Computed values

vdW-DF-cx run on Mo2WTaS8 (#6), Va_Mo⁰ (site 1 of 2), 24-atom cell, μi = μi(pure element) (remark: doubtful: it includes the strain energy of another functional's geometry) finished: E_f = 6.36 eV
HSE06 run on Ir3B2 (#43), N_i⁰, B-rich case, periodic cell with 30 atoms (remark: doubtful: it includes the strain energy of another functional's geometry) finished: E_f = 3.03 eV
MS-PBEl run on TiHf2Se3Te3 (#156), Va_Se⁰ (site 3 of 3), 36-atom cell, μi = μi(pure element) (remark: doubtful: it includes the strain energy of another functional's geometry) finished: E_f = 3.74 eV
r2SCAN run on Ga3CoY4 (#25), Va_Ga⁰ (site 1 of 3), 32-atom cell, μi = μi(pure element) finished: E_f = 2.19 eV
PBEsol run on Sn2AlY (#123), Va_Sn⁰, 32-atom cell, μi = μi(pure element) finished: E_f = 0.95 eV
HSE06 run on Sn2Ge3Si7 (#6), Va_Si⁰ (site 1 of 7), 24-atom cell, μi = μi(pure element) (remark: doubtful: it includes the strain energy of another functional's geometry) finished: E_f = 2.55 eV
HSE06 run on HgSnS (P-1), neutral S vacancy, 36-atom cell, from the pure elements (remark: doubtful: it includes the strain energy of another functional's geometry) finished: E_f = 1.47 eV
r2SCAN run on SnAl3Ga2Ba5 (#187), Va_Sn⁰, 44-atom cell, μi = μi(pure element) finished: E_f = 2.37 eV
r2SCAN run on ZnPd6Co (#123), O_i⁰, 32-atom cell, μi = μi(pure element) finished: E_f = 0.50 eV
r2SCAN run on NbZr4N5 (#166), Va_Zr⁰ (site 2 of 2), 30-atom cell, μi = μi(pure element) finished: E_f = 2.91 eV
PET-OMAD-S (machine-learned potential) run on In2Ga2PAs3 (Fmm2), neutral In interstitial, 32-atom cell, from the pure elements finished: E_f = 2.57 eV
r2SCAN run on Zn2HgBe3Te6 (#156), Va_Te⁰ (next to 3 Be and 1 Zn), 36-atom cell, μi = μi(pure element) finished: E_f = 3.92 eV
r2SCAN run on Al8Cu3Ni3Ir2 (#99), Va_Ir⁰ (8-fold site), 32-atom cell, μi = μi(pure element) finished: E_f = 2.02 eV
HSE06 run on Sn3AuTe4 (#160), Te_Sn⁰ (site 1 of 3), 32-atom cell, μi = μi(pure element) (remark: doubtful: it includes the strain energy of another functional's geometry) finished: E_f = 1.00 eV
vdW-DF-C09 run on SrSiV2O8 (#147), Va_O⁰ (3-fold site), 36-atom cell, μi = μi(pure element) (remark: doubtful: it includes the strain energy of another functional's geometry) finished: E_f = 5.49 eV
MACE-MPA-0 (machine-learned potential) run on MoNb2CN2 (#156), N_C⁰, 24-atom cell, μi = μi(pure element) finished: E_f = -1.80 eV
r2SCAN+SOC run on Au6Mg (#123), Va_Mg⁰, Mg-rich case, periodic cell with 28 atoms (remark: doubtful: it includes the strain energy of another functional's geometry) finished: E_f = 1.93 eV
PBEsol run on WCoYNaO6 (#4), Y_Na⁰, 40-atom cell, μi = μi(pure element) finished: E_f = -3.31 eV
r2SCAN+SOC run on WTaS4 (#59), Va_S⁰ (next to 2 Ta and 1 W), 24-atom cell, μi = μi(pure element) (remark: doubtful: it includes the strain energy of another functional's geometry) finished: E_f = 3.06 eV
HSE06+D3(BJ) run on In8Se7S (#156), F_i⁰, 48-atom cell, μi = μi(pure element) (remark: doubtful: it includes the strain energy of another functional's geometry) finished: E_f = -2.14 eV
MACE-MPA-0 (machine-learned potential) run on Al2Pd5 (#2), Va_Al⁰, Al-rich case, periodic cell with 28 atoms finished: E_f = 3.03 eV
PBEsol run on Ti4TaRu3Al2 (P4mm), neutral Al vacancy (next to 4 Al, 2 Ru and 8 Ti), 40-atom cell, from the pure elements finished: E_f = 1.89 eV
r2SCAN run on Ga2TeS, neutral Ga vacancy (next to 1 Ga, 2 S and 1 Te) in a sheet, 32-atom cell, from the pure elements finished: E_f = 2.13 eV
AM05 run on LaYAl2 (Fm-3m), neutral B interstitial, 32-atom cell, from the pure elements (remark: doubtful: it includes the strain energy of another functional's geometry) finished: E_f = 0.84 eV